gaseous TiCl4(AsH3), name: (arsine)tetrachlorotitanium by ωB97M-V//ωB97X-D3(BJ) => change in the anion's energy on relaxing from the neutral's geometry (the anion is in loosely held pieces) -0.59 eV